Within r²SCAN on HSE06 geometries, a vacant In site (Va_In) in GaInO4Zn [P2/m] (Ga and Zn ordered in rows, charge -1, spin 1, on the In site with 6 O at a mean 2.19 Å, about C2h symmetry, nucleus: In with 6 O at 2.12 to 2.28 Å, 3.98 Å from the atom with the most spin, mean of 2 alike) (remark: this charge is never the stable one; the isotropic part lacks core polarization) is found to have a ¹¹⁵In isotropic hyperfine constant of -8.38 MHz and an axial hyperfine parameter b for indium-115 (with A∥ = a + 2b) of -0.10 MHz.

Within PBEsol on HSE06 geometries, a H–O defect pair (H_i–O_i) in bixbyite In2O3 [Ia-3] (charge 0, spin 1/2, about C1 symmetry, nucleus: In with 6 O at 2.13 to 2.26 Å, 2.5 Å from the atom with the most spin) (remark: this charge is never the stable one; the isotropic part lacks core polarization) is found to have a ¹¹⁵In isotropic hyperfine constant of -72.0 MHz and an axial hyperfine parameter b for indium-115 (with A∥ = a + 2b) of -1.47 MHz.